DFT results

At the r2SCAN+rVV10 level, tetragonal PrNpO₂I₂ in #99 shows a closest Np–O contact distance of 2.36 Å, a closest Pr–O contact distance of 2.36 Å, a closest Np–I contact distance of 3.39 Å and a closest Pr–I contact distance of 3.43 Å.
At the r²SCAN level, orthorhombic Zr₆Fe₂Ir in #71 shows a Fe–Fe nearest-neighbor distance of 2.10 Å, a closest Zr–Fe contact distance of 2.56 Å and a closest Zr–Ir contact distance of 2.77 Å.
At the r²SCAN level, Na5AcO4 in C2/m shows a closest Na–O contact distance of 2.27 Å and a closest Ac–O contact distance of 2.49 Å.
According to r²SCAN, rhombohedral Ca₂LaPd₉ in #166 has a Pd–Pd nearest-neighbor distance of 2.67 Å, a closest Ca–Pd contact distance of 3.08 Å and a closest La–Pd contact distance of 3.10 Å.
At the r2SCAN+rVV10 level, Rb3PaPu2S6 in C2/m shows a closest Pa–S contact distance of 2.77 Å, a closest Pu–S contact distance of 2.85 Å and a closest Rb–S contact distance of 3.30 Å.
At the r2SCAN+U level, orthorhombic CuRuF₇ in #74 shows a closest Ru–F contact distance of 1.84 Å and a closest Cu–F contact distance of 1.85 Å.
According to r²SCAN, triclinic Zr₆IrN in #2 has a closest Zr–N contact distance of 2.20 Å and a closest Zr–Ir contact distance of 2.66 Å.
According to r2SCAN+U+rVV10, Na3MnIn3Br8 in R-3m has a closest Mn–Br contact distance of 2.73 Å, a closest Na–Br contact distance of 2.93 Å and a closest In–Br contact distance of 3.27 Å.
At the r2SCAN+rVV10 level, triclinic C₁₆H₁₁NOS₂ in #2 shows a closest C–H contact distance of 1.08 Å, a closest C–O contact distance of 1.21 Å, a closest C–N contact distance of 1.33 Å, a C–C nearest-neighbor distance of 1.37 Å, a closest N–S contact distance of 1.63 Å and a closest C–S contact distance of 1.71 Å.
At the r2SCAN+rVV10 level, monoclinic BaZnSn₂Se₆ in #15 shows a closest Sn–Se contact distance of 2.49 Å, a closest Zn–Se contact distance of 2.50 Å and a closest Ba–Se contact distance of 3.24 Å.
According to r²SCAN, monoclinic Ca₂MgWO₆ in #14 has a closest W–O contact distance of 1.92 Å, a closest Mg–O contact distance of 2.06 Å and a closest Ca–O contact distance of 2.33 Å.
At the r²SCAN level, cubic MoFe₄Ru in #216 shows a Fe–Fe nearest-neighbor distance of 2.37 Å, a closest Fe–Ru contact distance of 2.78 Å and a closest Mo–Fe contact distance of 2.78 Å.